Formula & Symmetry & Functional & Bulk modulus B0 [GPa] \\
\hline
Sc4YAlN6 & C2/m & PBE & 189 \\
L12 Zn3Ti & - & optB88-vdW & 98 \\